Simulation summary

At the revM06 level, the barium strontium tungsten sulfide Ba2SrWS6 (C2/m, No. 12) shows a calculated band gap E_g of 2.6 eV.
At the HSE06 hybrid DFT level, ZnPt4Ni2Pd2 (Imm2) shows an atomic volume of 14 Å³ per atom.
At the r2SCAN meta-GGA level, Sn2SiGe3Se12 (P1, No. 1) shows a unit cell dimension a of 6.239 Å, a unit cell dimension b of 9.606 Å, a c-axis length of 9.618 Å, a theoretical density of 4.567 g cm⁻³ and an average nearest-neighbor distance of 2.361 Å.
At the DFT (PBEsol) level, Zr6PdGa (Pm-3) shows a formation energy from the elements of -0.4 eV per atom.
At the HSE06 hybrid DFT level, RbZnSeH (R-3m) shows a calculated E_g (direct) of 2.929 eV.
At the DFT (PBEsol) level, ZnSe (P63mc) (-0.8% uniaxial strain along [11-20]) shows a lowest Γ-point phonon frequency excluding acoustic modes (imaginary reported as negative) of 20.72 1/cm.
At the r2SCAN meta-GGA level, intermetallic NiPtIr12 (P-1, No. 2) shows an atomic volume of 14 Å³ per atom.
According to r2SCAN meta-GGA, the cobalt nickel arsenide Co2Ni9As (P4/mmm, No. 123) has a DOS within ~0.4 eV of E_F of 0.967 states/eV per atom, a spin polarization ratio near the Fermi energy of -65.99 % and a largest atomic spin magnetic moment of 2.021 μB.
At the DFT-LDA level, C6H18SSi2 (C2/c, No. 15) shows a calculated E_g (direct) of 5.600 eV.
According to PBE0, As2Se3 (arsenic(III) selenide) (C2/m, No. 12) (-1% uniaxial deformation along [010]) has a calculated band gap E_g of 1.6 eV. Experimentally, unstrained As2Se3 (amorphous) has an optical gap of 1.76 eV (Tauc plot).
According to DFT (PBEsol), the gadolinium scandium zinc nitride GdSc2ZnN (P4/mmm, No. 123) (under an applied pressure of 5 GPa) has a unit cell dimension a of 4.317 Å, a c-axis length of 4.660 Å, a theoretical density of 6.244 g cm⁻³, an average nearest-neighbor distance of 2.372 Å, a distance from scandium to the closest atom in its first coordination shell of 2.158 Å and a maximum distance from Sc to its first-shell neighbors of 2.158 Å.
According to DFT (PBEsol), the magnesium gallium fluoride MgGaF5 (C2/c, No. 15) (-2.4% (100) biaxial strain) has a calculated band gap E_g of 5.4 eV.
At the DFT (PBEsol) level, intermetallic Nb2Co3Cu (R-3m, No. 166) (-2% (10-10) biaxial strain) shows an atomic volume of 12 Å³ per atom.
According to GFN1-xTB (tight binding), In4AlP4Sb (Imm2, No. 44) has an atomic volume of 26 Å³ per atom.
According to DFT (PBEsol), Ga2Al4P3Sb3 (P-4m2) (-1.2% biaxial strain in the (001) plane) has an atomic volume of 24 Å³ per atom.
According to DFT (PBEsol), Cu4P2O9 (Pnma, No. 62) (fixed Ni4P2O9 cell) has a largest atomic spin magnetic moment of 0.560 μB.